At the LAK ΔSCF on r2SCAN geometries level, a W atom (bonded to 2 O at 2.07 to 2.20 Å and 6 W at 2.52 to 3.19 Å; 2.1 Å from the defect's centre; in the electrode's outer plane that the polarization points away from) at an O vacancy (1.4 Å outside the electrode's outer plane that the polarization points away from) in a stack of orthorhombic-phase Hf0.5Zr0.5O2 layer contacted on both sides by W(001), with oxygen added at 6.0 atoms nm⁻² (remark: atoms' shifts narrowly missed their lab check; one small model of the interface; the stack has a lower, rebuilt form; atoms move off their sites; the defect has rebonded away from its first site) shows a defect-induced shift in the W 4f binding energy of the same atom of -0.13 eV.